## low-cristobalite SiO<sub>2</sub>(101) (single-silanol coverage: 4.9 nm⁻²), band of the Hf-S stretch of SH bonded to Hf (mixed with the torsion of SH bonded to Hf; one mode per cell) at the reacting site after the step O-HfBr3* + H2S → O-HfBr2(SH)* + HBr (earlier: HfBr4 binds at O-H and loses Br as HBr), cell covering 1.6 square nanometres
r²SCAN+rVV10 results
remark: the product may have lower forms
mean length of the stretching bonds: 2.472 Å
Cartesian force constant between the bond's two atoms (along the bond): 9.8 eV/Å²